First-principles data

Formula; Space group; Theory; Modulus of rigidity [GPa]; Young's modulus [GPa]
Ir10Pt2Au16Be10Cd2Al5; I4/m, #87; r²SCAN; 58; 158
Mn3N; Cmcm, #63; r²SCAN; 82; 194
Li3La2As3; P63/mcm, #193; r²SCAN+rVV10; 32; 80
ThHfN2; R-3m, #166; r²SCAN; 144; 353